First-principles data

compound & functional & remark & result \\
\hline
cubic ZrO2 (111) on rhombohedral B6As (0001) & r2SCAN+rVV10 & - & work of separation (WoS) 2.43 J m-2; shortest film–substrate distance 1.45 Å; dipole-induced potential shift at the interface -1.37 eV \\
Pnma SrHfO3(010) on P4/nmm SnO(001) & r2SCAN+rVV10 & - & work of separation (WoS) 0.419 J m-2; shortest film–substrate distance 3.19 Å; dipole-induced potential shift at the interface 0.0419 eV \\
hexagonal MoS2 (0001) on orthorhombic NdBO3 (011) & r2SCAN+rVV10 & - & work of separation (WoS) 0.442 J m-2; shortest film–substrate distance 3.15 Å; dipole-induced potential shift at the interface 0.288 eV \\
cubic NiAl (110) on cubic Ta (110) & r2SCAN+rVV10 & - & work of separation (WoS) 4.33 J m-2; shortest film–substrate distance 2.66 Å; contact potential difference Φ(film) − Φ(substrate) -0.0782 eV \\
tetragonal CrO2 (101) on orthorhombic Fe3C (010) & r2SCAN+rVV10 & - & work of separation (WoS) 3.47 J m-2; shortest film–substrate distance 1.97 Å; contact potential difference Φ(film) − Φ(substrate) 1.70 eV \\
tetragonal CaMoO4 (001) on TiO2 (112) (I41/amd) & r2SCAN+rVV10 & - & work of separation (WoS) 1.45 J m-2; shortest film–substrate distance 2.16 Å; dipole-induced potential shift at the interface -1.01 eV \\
R-3m RbLuSe2(10-14) on R-3m RbHoSe2(10-14) & r2SCAN+rVV10 & - & work of separation (WoS) 0.936 J m-2; shortest film–substrate distance 2.83 Å; dipole-induced potential shift at the interface 0.0170 eV \\
cubic BaO (100) on orthorhombic AlInN2 (100) [wurtzite (11-20)] & r2SCAN+rVV10 & - & work of separation (WoS) 2.04 J m-2; shortest film–substrate distance 1.87 Å; dipole-induced potential shift at the interface -4.39 eV \\
P-3c1 Mg4Nb2O9(0001) on P63/mmc InSe(0001) & r2SCAN+rVV10 & - & work of separation (WoS) 0.329 J m-2; shortest film–substrate distance 2.90 Å; dipole-induced potential shift at the interface 0.213 eV \\
orthorhombic PbZrO3 (001) on cubic AlP (100) & r2SCAN+rVV10 & - & work of separation (WoS) 1.76 J m-2; shortest film–substrate distance 1.76 Å; dipole-induced potential shift at the interface -2.09 eV \\
cubic Al (100) on cubic Cr (100) & r2SCAN+rVV10 & - & work of separation (WoS) 3.36 J m-2; shortest film–substrate distance 2.50 Å; contact potential difference Φ(film) − Φ(substrate) 0.526 eV \\
cubic Al (100) on cubic NiO (100) & r2SCAN+rVV10 & this method failed a lab check: work of separation & work of separation (WoS) 2.40 J m-2 \\
cubic Cu (100) on tetragonal Cu2HgGeS4 (001) & r2SCAN+rVV10 & this method failed a lab check: work of separation & work of separation (WoS) 1.27 J m-2 \\
Fm-3m CaF2(111) on P4mm PbTiO3(100), fit 2 & r2SCAN+rVV10 & - & work of separation (WoS) 0.837 J m-2; shortest film–substrate distance 2.01 Å; dipole-induced potential shift at the interface -0.312 eV \\
cubic Au (111) on tetragonal CuAlS2 (110), fit 2 & r2SCAN+rVV10 & this method failed a lab check: work of separation & work of separation (WoS) 0.920 J m-2 \\
rhombohedral Sb (0001) on hexagonal BeO (10-10) & r2SCAN+rVV10 & this method failed a lab check: work of separation & work of separation (WoS) 0.312 J m-2 \\